Calculated properties

Si$_{0.5}$Ge$_{0.5}$(100)-(2×1):H (1 H per dimer atom), reaction Ge-H* + SiH4 → Ge-SiH3* + H2, 1.22 nm² supercell by r2SCAN+rVV10 (remark: one random arrangement of the alloy) -> length of the new Si-Ge bond in the product 2.37 Å